Q: What does DFT (r2SCAN) give for a Ga-for-Sb substitution in yttrium zirconium antimonide YZrSb (I4/mmm) (1/10 substitution)?
A: The a is 4.269 Å, the lattice parameter c is 16.61 Å, the average distance from the dopant site to its 9 nearest neighbors is 3.013 Å and the lattice volume change on a per-atom basis is -0.595 %.

Task: estimate the DFT (r2SCAN) result for a Lu-for-Bi substitution in rhombohedral Ba2BiTaO6 (1/4 substitution).
Answer: a 6.044 Å, lattice parameter c 14.69 Å, average distance from the dopant site to its 6 nearest neighbors 2.240 Å and lattice volume change on a per-atom basis -1.804 %

Task: estimate the DFT (r2SCAN) result for an Ag-for-Ni substitution (10-fold site) in CoNi3GeSi3 (Pmm2) (1/12 substitution).
Answer: a 3.227 Å, cell parameter along the b axis 6.254 Å, lattice parameter c 4.727 Å, average distance from the dopant site to its 10 nearest neighbors 2.573 Å and lattice volume change on a per-atom basis 2.553 %

Task: estimate the DFT (r2SCAN) result for a Se-for-Br substitution (1-fold site) in Rb2TeBr6 (I4/m) (1/24 substitution).
Answer: a 7.583 Å, lattice parameter c 11.10 Å, d_avg (doped site to nearest atom) 2.438 Å and lattice volume change on a per-atom basis -0.696 %

Q: What does DFT (r2SCAN) give for a Cd-for-Zn substitution in Ir-Zn compound Ir3Zn (I4/mmm) (1/8 substitution)?
A: The a is 3.854 Å, the lattice parameter c is 7.610 Å, the average distance from the dopant site to its 12 nearest neighbors is 2.754 Å and the lattice volume change on a per-atom basis is 1.103 %.

Task: estimate the DFT (r2SCAN) result for a Cu-for-Pd substitution (next to 2 Mo and 10 Pd) in Mo-Pd compound MoPd7 (Fmmm) (1/28 substitution).
Answer: a 5.518 Å, cell parameter along the b axis 5.520 Å, lattice parameter c 15.56 Å, average distance from the dopant site to its 12 nearest neighbors 2.729 Å and lattice volume change on a per-atom basis -0.591 %

Task: estimate the DFT (r2SCAN) result for Y3Sb2Se (P-3m1).
Answer: a 4.294 Å, lattice parameter c 10.48 Å, volumetric mass density 5.845 g/cm3, mean NN distance 3.018 Å and closest atom–atom distance 2.982 Å

Task: estimate the DFT (r2SCAN) result for the Hf-Hg-Ga compound HfHgGa2 (C2/m).
Answer: a 6.014 Å, cell parameter along the b axis 6.013 Å, lattice parameter c 4.006 Å, volumetric mass density 11.89 g/cm3, mean NN distance 2.917 Å and mean nearest-neighbour (NN) distance of mercury for a coordination number of 12 2.949 Å

Q: What does DFT (r2SCAN) give for a Mn-for-Cu substitution (next to 4 Co and 8 Cu) in Co-Ag-Cu compound Co3AgCu3 (I4mm) (1/15 substitution)?
A: The a is 2.607 Å, the lattice parameter c is 25.03 Å, the average distance from the dopant site to its 12 nearest neighbors is 2.581 Å and the lattice volume change on a per-atom basis is 0.506 %.

Q: What does DFT (PBEsol) give for the Mn-Fe-Ni compound MnFe2Ni (P4mm) (remark: doubtful)?
A: The a is 2.432 Å, the lattice parameter c is 7.021 Å, the volumetric mass density is 9.014 g/cm3, the mean NN distance is 2.420 Å and the closest atom–atom distance is 2.408 Å.

Task: estimate the DFT (r2SCAN) result for the Pd-Au-Sn compound PdAu2Sn3 (R-3c).
Answer: a 7.341 Å and lattice parameter c 16.85 Å

Q: What does DFT (r2SCAN) give for Rb4SiO4 (P-1)?
A: The a is 6.740 Å, the cell parameter along the b axis is 6.860 Å, the lattice parameter c is 9.283 Å, the volumetric mass density is 3.983 g/cm3, the mean NN distance is 2.136 Å and the mean nearest-neighbour (NN) distance of silicon for a coordination number of 4 is 1.659 Å.